NbVN2 (Imm2), -1.2% uniaxial strain along [001]
functional: SevenNet-l3i5 (machine-learned potential)
volume: 10.0 Å3/atom